First-principles data

compound	space group	functional	remark	net magnetization [Bohr magnetons per atom]
Ag6VF12	#148	DFT (r2SCAN)	the magnetic order is undecided	0.1
CaCuIn2	Cmcm	DFT-PBEsol	-	0.0
FeSb4	C2/m	DFT (r2SCAN)	-	0.0
Pr3GaSi3	#44	DFT (r2SCAN)	4f moments left out; the magnetic order is undecided	0.1
Tl2Se3	C2/c	DFT (r2SCAN)	-	0.0
Sc2UO6	#150	DFT (r2SCAN)	-	0.0
PrMn2O5	#55	r2SCAN+U	4f moments left out	0.0
α-AgGaO2	-	DFT (r2SCAN)	-	0.0